| Crystal | Symmetry | System | Theory | Remark | Result | measured |
|---|---|---|---|---|---|---|
| 1:2 ordered perovskite barium magnesium niobium oxide(11-21) slab | - | - | r²SCAN | - | surface energy γ 1.1 J m⁻² | - |
| Ti8C3N2 | C2/m, No. 12 | P_i | r²SCAN | - | change in the cell's net magnetic moment due to a single phosphorus interstitial 0.00 Bohr magnetons | - |
| Cd2SeS | P-4m2, No. 115 | - | r²SCAN | - | density 5.16 g/cc; decomposition energy ΔEd (compound minus competing phases) 7 meV/atom; cohesive energy per atom 2.68 eV atom⁻¹ | - |
| Na2HgO2 | I4/mmm, No. 139 | - | HSE06 | - | computed bandgap energy 2.9 eV | - |
| β-cadmium indium selenide | I-4, No. 82 | - | r2SCAN+rVV10 | - | computed bandgap energy 1.4 eV | band gap = 1.3 eV (β, indirect, absorption edge) |
| Gd3YO6 | R-3, No. 148 | - | r2SCAN+rVV10 | - | net magnetization 0.0 Bohr magnetons per atom | - |
| AuPb(20-21) slab | P6_3/mmc, No. 194 | - | the study of adsorption in HSE06+D4 (starting from r2SCAN's structures) | - | ΔE_ads(OH) at the HSE06-D4 level 0.19 eV; E_ads(O) from HSE06+D4 1.32 eV; HSE06-D4 adsorption energy of O relative to that of OH 1.13 eV | - |
| antiperovskite Mg3AsN | - | neutral V_N | r²SCAN | unsure | net magnetic moment of the vacancy supercell relative to the pristine supercell 0.00 Bohr magnetons | - |
| Hf4TiN5 | R-3m, No. 166 | Se_i | r²SCAN | with the framework broken | binding energy for single-Se insertion -6.51 eV | - |
| HfNiGa(11-21) slab | P-62m, No. 189 | - | the study of adsorption in HSE06 (starting from r2SCAN's structures) | - | HSE06 adsorption energy of H -1.196 eV | - |
| Y6Bi17TiO36 | P1, No. 1 | - | r²SCAN | - | density 7.62 g/cc; decomposition energy ΔEd (compound minus competing phases) 99 meV/atom; cohesive energy per atom 4.79 eV atom⁻¹ | - |
| MgAg3In3 | R3m, No. 160 | - | r²SCAN | - | net magnetization 0.0 Bohr magnetons per atom | - |
| CdAl4P4Se | R3m, No. 160 | - | r2SCAN+rVV10 | - | average volume per atom 22 Å3/atom | - |
| Cu2BeGeSe4(102) slab | I-42m, No. 121 | - | r2SCAN+rVV10 | - | χ (semilocal DFT) 4.82 eV; semilocal IP 5.01 eV | - |
| RbIr2Sb2 | I4/mmm, No. 139 | - | r2SCAN+rVV10 | - | computed bandgap energy 0.0 eV | - |
| Ti4MoIr3(103) slab | I4/mmm, No. 139 | - | r²SCAN | - | surface energy γ 2.6 J m⁻² | - |